DFT results

An S atom (in C2H5S; bonded to C, and to 2 Hf of the surface) of the adsorbed product of the step OH* + EtSH → SEt* + H2O on hydroxylated (-111) face of monoclinic-phase HfO2 bearing 2.3 terminal and 2.3 bridging OH groups per square nanometer (coverage 0.76 × 10¹⁴ cm⁻²) was studied in PBEsol ΔSCF on r²SCAN+rVV10 geometries (remark: not checked against measurements; the product may have lower forms), where its S 2p3/2 core-electron binding energy shift (ΔCEBE) relative to S bonded to H and C in the free ethanethiol molecule equals -2.55 eV. An S atom (bonded to 3 Ir of the surface) of adsorbed atomic S on pristine iridium (111) substrate (coverage 0.98 × 10¹⁴ cm⁻²) was studied in RPBE ΔSCF on r²SCAN+rVV10 geometries (remark: not checked against measurements), where its S 2p3/2 CLS relative to S coordinated to 2 H in an isolated H2S molecule, with the pre-adsorption surface work function added equals -2.76 eV. An S atom (in COS; bonded to C, and to Si of the surface) of reacted COS (inserted into a surface Si-Si bond) on H/Si(100)-(2×1) (1 ML, one H per dimer atom) (coverage 0.85 × 10¹⁴ cm⁻²) was studied in PBEsol ΔSCF on r²SCAN+rVV10 geometries (remark: not checked against measurements; other products may be lower), where its S 2p3/2 binding energy shift relative to S bonded to C in gas-phase COS equals -3.89 eV. An S atom (bonded to H and C, and to Si of the surface) of intact adsorbed EtSH on adsorbate-free β-Si3N4(0001) (coverage 0.67 × 10¹⁴ cm⁻²) was studied in r²SCAN ΔSCF on r²SCAN+rVV10 geometries (remark: not checked against measurements; the surface is metastable, as it has a lower form; at best metastable, as a reacted form is lower), where its S 2p3/2 core-electron binding energy shift (ΔCEBE) relative to S bonded to H and C in the free ethanethiol molecule equals 1.12 eV, its initial-state part of the S 2p3/2 shift (relative to S bonded to H and C in gaseous EtSH) equals 2.84 eV and its final-state (screening) part of the S 2p3/2 shift (relative to S bonded to H and C in gaseous EtSH) equals -1.72 eV. An S atom (bonded to 2 H, and to Ru of the surface) of intact adsorbed H2S on O(2×2)/Ru(0001) surface with hcp-site O at 1/4 ML coverage (coverage 0.99 × 10¹⁴ cm⁻²) was studied in RPBE ΔSCF on r²SCAN+rVV10 geometries (remark: not checked against measurements), where its S 2p3/2 CLS relative to S coordinated to 2 H in an isolated H2S molecule, with the pre-adsorption surface work function added equals -1.42 eV. Within PBEsol ΔSCF on r²SCAN+rVV10 geometries, an S atom (in C2H5S; bonded to C, and to In of the surface; accepting 2 H bonds from O) of reacted EtSH (split into C2H5S (on In) and H (on O)) on hydroxylated bixbyite In2O3(111), with 3.4 bridging OH per nm² (coverage 0.56 per nm²) (remark: not checked against measurements; other products may be lower) is found to have a S 2p3/2 core-electron binding energy shift (ΔCEBE) relative to S bonded to H and C in the free ethanethiol molecule of -3.19 eV. Within HSE06 ΔSCF on r²SCAN+rVV10 geometries, an S atom (bonded to O and Al of the surface; accepting an H bond from O) of reacted atomic S (turned into HOS (with OH from the slab, on Al)) on amorphous Al2O3 bearing 7.2 OH groups per square nanometer (coverage 0.90 × 10¹⁴ cm⁻²) (remark: not checked against measurements; one small patch, and a learned potential made the glass; the surface is metastable, as it has a lower form; other products may be lower; less sure, as electrons probably drifted into a level that the hole pulls down) is found to have a S 2p3/2 binding energy shift relative to S bonded to 2 H in gas-phase H2S of -1.74 eV. Within PBEsol ΔSCF on r²SCAN+rVV10 geometries, an S atom (bonded to H and C, and to Co of the surface) of intact adsorbed MeSH on CoSi2(111) without adsorbates, its outer trilayer consisting of one Co plane between two Si planes (coverage 0.91 × 10¹⁴ cm⁻²) (remark: not checked against measurements) is found to have a core-level S 2p3/2 binding-energy shift (relative to S bonded to H and C in gaseous MeSH, after adding the adsorbate-free surface's work function) of -0.62 eV. Within PBEsol ΔSCF on r²SCAN+rVV10 geometries, an S atom (in O2S; bonded to 2 O, and to O of the surface) of reacted SO2 (inserted into a surface Si-O bond) on amorphous SiO2 with 4.1 OH per nm² (coverage 0.69 per nm²) (remark: not checked against measurements; one small patch, and a learned potential made the glass; the surface is metastable, as it has a lower form; other products may be lower) is found to have a S 2p3/2 binding energy shift relative to S bonded to 2 O in gas-phase SO2 of -0.73 eV. Within PBEsol ΔSCF on r²SCAN+rVV10 geometries, an S atom (bonded to H and C, and to Cu of the surface) of intact adsorbed EtSH on pristine copper (111) substrate (coverage 1.14 × 10¹⁴ cm⁻²) (remark: not checked against measurements) is found to have a core-level S 2p3/2 binding-energy shift (relative to S bonded to H and C in gaseous EtSH, after adding the adsorbate-free surface's work function) of -0.75 eV. Within r²SCAN ΔSCF on r²SCAN+rVV10 geometries, an S atom (bonded to 2 Ni and 2 Al of the surface) of reacted COS (split into CO (on Ni) and S (on Al and Ni)) on pristine NiAl (110) facet (coverage 1.08 × 10¹⁴ cm⁻²) (remark: not checked against measurements; other products may be lower) is found to have a S 2p3/2 binding energy plus the adsorbate-free surface's work function minus the 2p3/2 binding energy of S bonded to C in gaseous COS of -4.43 eV, a ΔBE_initial(S 2p3/2) vs. S bonded to C in COS(g), with Φ of the adsorbate-free surface added of -0.30 eV and a S 2p3/2 BE shift due to final-state effects, referenced to S bound to C in COS vapor (WF of the adsorbate-free surface added to the BE) of -4.13 eV. Within PBEsol ΔSCF on r²SCAN+rVV10 geometries, an S atom (in C2H5S; bonded to C, and to 2 Ga of the surface) of reacted EtSH (split into C2H5S (on Ga) and H (on O)) on adsorbate-free β-Ga2O3(010) (coverage 0.73 × 10¹⁴ cm⁻²) (remark: not checked against measurements; the surface is metastable, as it has a lower form; other products may be lower) is found to have a S 2p3/2 core-electron binding energy shift (ΔCEBE) relative to S bonded to H and C in the free ethanethiol molecule of -0.51 eV.